First-principles data

formula & symmetry & system & theory & remark & net spin within the atom's Voronoi cell [electrons] & d-orbital spin population in the atom's PAW sphere [electrons] \\
\hline
orthorhombic HfO$_2$ & Pca2$_1$ & Al$_{\mathrm{Hf}}$-H$_{\mathrm{i}}$ associate, charge +1, spin 1/2, about C1 symmetry, nucleus: Hf with 7 O at 2.08 to 2.28 Å, 3.46 Å from the atom with the most spin & hybrid DFT (HSE06) & a lower, rearranged state exists; the electron may be partly the host's own & -0.003 & -0.003 \\